4H-SiC, Mo on the Si site, polytype 4H, Si k-site, defect charge +1, spin S = 1/2, no carrier-phonon scattering, N_def = 1×10²⁰ cm⁻³ by PBEsol (partly with r2SCAN force constants) + T-matrix and Boltzmann transport (remark: the same calculation in r2SCAN missed its lab check on dopants that give free carriers; the defect's scattering is probably a little low; leaves out scattering by the defect's spin or reorientation; rough, as its electronic state depends on the k-points; the force constants are rough; sensitive to a small gap between the defect's levels) => mean phonon-defect scattering rate (2 THz) 1.2 ns⁻¹, mean phonon-defect scattering rate (3 THz) 22 ns⁻¹, mean phonon-defect scattering rate (4 THz) 240 ns⁻¹, mean phonon-defect scattering rate (6 THz) 160 ns⁻¹, mean phonon-defect scattering rate (8 THz) 110 ns⁻¹, mean phonon-defect scattering rate (12 THz) 86 ns⁻¹
the gas-phase silylation NbCp(CO)4 + SiH4 → Nb(SiH3)(CO)4 + CpH by ωB97X-D3(BJ) (remark: an atom bridges the metal and another atom in the product) => reaction entropy at 298 K and 1 bar 38.6 J/(mol K), zero-point contribution to the reaction enthalpy 4.1 kJ/mol
fluorinated monoclinic ZrO2(-111), with 18.0 F per nm², reaction Zr(PEt3)* + PEt3(g) → Zr(PEt3)2* at a top Zr atom (originally bonded to 6 F; already out on the surface, 6.4 Å from its lattice site), in a rebuilt form of the surface, 1.33 nm² cell by ωB97M-V//r2SCAN+rVV10 (remark: not checked against measurements; a state may be metastable; crowded by its periodic images; the surface has many rebuilt forms, and lower ones may exist; the surface is metastable, as it has a lower form) => reaction energy of the ligand's uptake -1.58 eV
gas-phase dissociative ionization e⁻ + Cu(nacnac)(SMe2) → Cu(SMe2) + nacnac⁺ (rearranged) + 2 e⁻, nacnac: N,N'-dimethyl-2,4-pentanediiminato by r2SCAN-D4//ωB97X-D3(BJ) (remark: not checked against measurements) => thermochemical threshold energy at 0 K 8.61 eV